Formula & Symmetry & Case & Method & Remark & Result & observed \\
\hline
hexagonal Zn₃Mo & #194 & (0001) face, 15.5 Å film & MACE-MPA-0 (machine-learned potential) & - & γ_surf 1.26 J/m2 & - \\
monoclinic GaBPSb & #8 & - & LDA & - & density of states N(E) averaged over approximately EF ± 0.4 eV 0.072 states/eV per atom & - \\
orthorhombic Ga₃Ni₃Zr₂Hf & #38 & - & MS-B86bl & doubtful: it includes the strain energy of another functional's geometry & mixing energy relative to HfNiGa and ZrNiGa in the P6̄2m structure 0.656 meV per atom & - \\
orthorhombic RuLa₃ & #62 & - & optPBE-vdW & - & density of states N(E) averaged over approximately EF ± 0.4 eV 1.173 states/eV per atom & - \\
hexagonal MnTaGe & #189 & (101̄0) face, 16.7 Å film & HSE12s & - & computed electronic band gap 0.00 eV & - \\
corundum-type In₂O₃ & #167 & (112̄0) face, 11.0 Å film & PBEsol & - & computed electronic band gap 0.62 eV & bulk In2O3 (corundum (α), R-3c): optical gap 3.7 eV \\
tetragonal Al₅V₄ & #139 & - & PET-OMat-S (machine-learned potential) & - & arithmetic mean of the Voigt and Reuss shear moduli 55.60 GPa; modulus of elasticity (Hill average) 145.9 GPa; elastic stiffness constant C11 230.9 GPa; elastic stiffness constant C12 55.68 GPa; elastic stiffness constant C13 104.3 GPa; elastic stiffness constant C33 175.5 GPa & - \\
tetragonal Zn₄BeS₅ & #119 & B at the Zn position (site 2 of 2), 1 in 20 & HSE06 & doubtful: it includes the strain energy of another functional's geometry & substitutional energy 4.21 eV & - \\
orthorhombic B₄PAs₂Sb & #25 & neutral As vacancy (site 1 of 2), 32-atom cell, from the pure elements & PBEsol & - & ΔEf 5.63 eV & - \\
tetragonal Ag₂SrTe₂ & #139 & neutral Te vacancy, 25-atom cell & HSE06 & - & computed widest DOS gap near the Fermi level EF 1.516 eV; computed E_gap (HOMO-LUMO) 1.516 eV & - \\
triclinic BiTe₂Br₄ & #2 & - & r2SCAN+D3(BJ) & - & computed minimum direct energy gap 1.144 eV & - \\
In4GeS3 & Pmmn & (100) surface, 13.9 Å film & r2SCAN & - & workfunction 3.90 eV & - \\
monoclinic SnMg₃STe₂Se & #8 & - & OFR2 & - & directionally averaged hole effective mass (harmonic mean) 0.421 m₀; median ħω of optical transitions 3.753 eV & - \\
B3 BeS & - & Sb at the S position, 1 in 27 & r2SCAN+rVV10 & - & net spin magnetization integrated over the cell 1 μ_B; maximum local spin moment 0.202 μ_B & - \\
RaS2 & C2/c & - & HSE12s & doubtful & electron effective mass m* 0.43 m₀ & - \\
CoRhAs2S2 & P21 & - & revTPSS & doubtful: it includes the strain energy of another functional's geometry & ΔHf -0.52 eV per atom & - \\
orthorhombic AuPd₄Sc & #65 & - & PBEsol+DMFT & - & computed electronic band gap 0.00 eV & - \\
triclinic Pt₇Sc₃Si₄ & #2 & neutral Pt vacancy (next to 5 Pt, 4 Sc and 3 Si), 28-atom cell & r2SCAN & - & mean outward displacement of first-shell atoms from the defect site -0.042 angstrom; maximum change in position of a host atom 0.243 angstrom & - \\
rhombohedral Sc₈CS₄ & #166 & neutral C self-interstitial, 26-atom cell & r2SCAN & - & density of states N(E) averaged over approximately EF ± 0.4 eV 0.470 states/eV per atom & - \\
orthorhombic Zn₂Ag₅Ba & #71 & (010) face, 11.4 Å film & N12 & doubtful: it includes the strain energy of another functional's geometry & γ_surf 0.73 J/m2 & - \\
hexagonal PbMgSSe & #187 & Sb at the S position (next to 6 Mg), 1 in 8 & r2SCAN+rVV10 & doubtful: the moment doesn't fit the electron count, so bands are partly filled on this k-mesh & net spin magnetization integrated over the cell 0.889 μ_B; maximum local spin moment 0.316 μ_B & - \\
Ca4PbTe5 & I4/mmm & (001) surface, 15.8 Å film & r2SCAN & - & computed electronic band gap 1.60 eV & - \\
TiPt2Al & P4/mmm & neutral Al vacancy, 32-atom cell, from the pure elements & MACE-MPA-0 (machine-learned potential) & - & ΔEf 1.64 eV & - \\
rhombohedral AlAu₆MgBa₂ & #166 & Sr at the Ba position, 1 in 6 & PBEsol & - & density of states N(E) averaged over approximately EF ± 0.4 eV 0.406 states/eV per atom & - \\
Mg2Ir3Zn6 & - & (100) film, about 9 Å thick (on the ordered crystal's own axes), with Ca for the outermost Mg & HSE06 & - & computed electronic band gap 0.00 eV & - \\
Pd3AgSe6 & R3 & Br substituting for Se (site 1 of 2), 1 in 24 & r2SCAN & doubtful & substitutional energy -0.30 eV & - \\
monoclinic InHg₁₀Ba₃ & #12 & Au at the Hg position (10-fold site), 1 in 20 & PBEsol & - & substitutional energy -0.01 eV & - \\
monoclinic Al₆GaAs₆Sb & #8 & neutral As on the Al site (site 2 of 6), 42-atom cell & r2SCAN & - & mean outward displacement of first-shell atoms from the defect site 0.133 angstrom; maximum change in position of a host atom 0.195 angstrom & - \\
tetragonal MgRb₃H₅ & #140 & Zn at the Mg position, 1 in 4 & MN15 & - & computed widest DOS gap near the Fermi level EF 5.300 eV; computed E_gap (HOMO-LUMO) 5.300 eV & - \\
monoclinic SrGeV₂O₈ & #12 & (100) face, 12.6 Å film & HSE06 & - & average nearest-neighbor distance ⟨dNN⟩ 1.753 angstrom; film thickness (nucleus to nucleus) 11.91 angstrom; shortest interatomic distance 1.599 angstrom & - \\
theta-Ga₂Cu & #123 & (001) face, 5.8 Å film & r2SCAN+D3(BJ) & doubtful: it includes the strain energy of another functional's geometry & γ_surf 1.30 J/m2 & - \\
tetragonal Al₂CoRh₂CrTi₂ & #115 & - & PBEsol+DMFT & - & largest long-lived d-shell local moment in the paramagnetic state 2.202 μ_B; largest instantaneous d-shell magnetic moment 2.797 μ_B & - \\